{"compound": "amorphous Si2N2O (NH2: 1.7 nm⁻², OH: 3.4 nm⁻², NH: 3.4 nm⁻²)", "system": "Hf atom (bonded to 4 Br, and to 2 N of the surface) of intact adsorbed HfBr4, surface concentration Γ = 0.85 nm⁻²", "method": "PBEsol ΔSCF on r2SCAN+rVV10 geometries", "remark": "not checked against measurements; one small patch, and a learned potential made the glass; the surface is metastable, as it has a lower form; less sure for a transition metal in a compound", "E_B(Hf 4f7/2) − E_B(Hf 4f7/2 of Hf bonded to 4 Br in gas-phase HfBr4) [eV]": -1.82}
{"compound": "hydroxylated m-ZrO2(001) slab with 7.5 bridge-bonded OH per nm² of surface", "system": "Hf atom (in C8H26HfN4; bonded to 4 N, and to 2 O of the surface) of reacted Hf(NMe2)4 (turned into C8H26HfN4 (with H2 from the slab, on O)), surface concentration Γ = 0.93 nm⁻²", "method": "r2SCAN ΔSCF on r2SCAN+rVV10 geometries", "remark": "not checked against measurements; other products may be lower; less sure for a transition metal in a compound", "shift of the Hf 4f7/2 core-electron binding energy (CEBE) from that of Hf bonded to 4 N in an isolated Hf(NMe2)4 molecule [eV]": 0.66, "initial-state core-level binding-energy shift of Hf 4f7/2 relative to Hf bonded to 4 N in TDMAH gas [eV]": 1.62, "core-hole screening contribution to the Hf 4f7/2 BE shift, referenced to Hf bonded to 4 N in gaseous tetrakis(dimethylamino)hafnium [eV]": -0.96}
{"compound": "amorphous SiO2 with 4.1 OH per nm²", "system": "Hf atom (in C12H28HfO4; bonded to 4 O, and to O of the surface) of reacted Hf(OiPr)4 (split into C9H21HfO3 (on O) and C3H7O (on Si)), coverage 0.34 per nm²", "method": "HSE06 ΔSCF on r2SCAN+rVV10 geometries", "remark": "not checked against measurements; one small patch, and a learned potential made the glass; the surface is metastable, as it has a lower form; other products may be lower; less sure for a transition metal in a compound", "core-level Hf 4f7/2 binding-energy shift (relative to Hf bonded to 4 O in gaseous Hf(OiPr)4) [eV]": 0.08}
{"compound": "surface-hydroxylated m-HfO2(-111) (2.3 OH_t and 2.3 OH_br per nm²)", "system": "Hf atom (in C9H23HfN3; bonded to 3 N, and to 2 O of the surface) of the adsorbed product of the step O-Hf(NEtMe)3* + O → O-Hf(NEtMe)2(NMeCHMe)* + OH (earlier: Hf(NEtMe)4 binds at O-H and loses NEtMe as HNEtMe), surface concentration Γ = 0.76 nm⁻²", "method": "HSE06 ΔSCF on r2SCAN+rVV10 geometries", "remark": "not checked against measurements; the product may have lower forms; less sure for a transition metal in a compound", "Hf 4f7/2 core-level shift (CLS) referenced to Hf coordinated by 4 N in the free Hf(NEtMe)4 molecule [eV]": 0.09}
{"compound": "clean Cu(100)", "system": "Hf atom (bonded to 3 N and 5 C) of intact adsorbed HfCp(NMe2)3, surface concentration Γ = 0.99 nm⁻²", "method": "PBEsol ΔSCF on r2SCAN+rVV10 geometries", "remark": "not checked against measurements; less sure for a transition metal in a compound", "core-level Hf 4f7/2 binding-energy shift (relative to Hf bonded to 3 N and 5 C in gaseous HfCp(NMe2)3, after adding the adsorbate-free surface's work function) [eV]": 0.58}
{"compound": "AlN(0001), with OH on three in four of the top Al atoms and H2O on the rest", "system": "Hf atom (in C8H26HfN4; bonded to 4 N, and to O of the surface) of reacted Hf(NMe2)4 (turned into C8H26HfN4 (with H2 from the slab, on O)), coverage 1.00 per nm²", "method": "HSE06 ΔSCF on r2SCAN+rVV10 geometries", "remark": "not checked against measurements; the slab has an unscreened polarization field; the surface is metastable, as it has a lower form; other products may be lower; less sure for a transition metal in a compound", "shift of the Hf 4f7/2 core-electron binding energy (CEBE) from that of Hf bonded to 4 N in an isolated Hf(NMe2)4 molecule [eV]": 1.89}